{"formula": "tetragonal intermetallic Fe3Rh", "sg": "I4/mmm", "case": "(213) face", "xc": "r2SCAN", "E_vac − EF [eV]": 4.3}